Calculated properties

We ran r2SCAN+rVV10 on Cs2MnAt4 (space group I-42m, no. 121) and found that its atomic volume is 48.8 Å³/atom. We ran r²SCAN on CuF2 (space group Pbca) and found that its largest altermagnetic band splitting is 0.14 eV, its mean altermagnetic spin-splitting energy ⟨ΔE⟩ is 0.029 eV and its energy by which the lowest altermagnetic ordering is favored over its best non-AM competitor is 1.1 meV per magnetic atom. When Cs2V4O11 (space group Pmm2, no. 25) is calculated with r2SCAN+rVV10, the magnetic moment is 0.00 μ_B/atom. When Li2CoZrO4 (space group I-4m2, no. 119) is calculated with r²SCAN, the mass density is 4.93 g cm⁻³, the energy relative to the most stable decomposition products is 47 meV atom⁻¹ and the cohesive energy is 5.60 eV/atom. When Rb2PtAs2 (space group Cmcm, no. 63) is calculated with r²SCAN, the calculated band gap Eg is 0.70 eV. We ran r2SCAN+rVV10 on K2AgBi (space group Cmcm, no. 63) and found that its mass density is 4.72 g cm⁻³, its energy relative to the most stable decomposition products is -21 meV atom⁻¹ and its cohesive energy is 2.29 eV/atom. We ran HSE06 on ZrGeF6 (space group R3, no. 146) and found that its calculated direct band gap is 6.34 eV, its mass density is 3.15 g cm⁻³ and its energy relative to the most stable decomposition products is 54 meV atom⁻¹. We ran r2SCAN+rVV10 on RbNaSe3 (space group Cmc21, no. 36) (without spin polarization) and found that its formation energy from the elements is -0.86 eV/atom.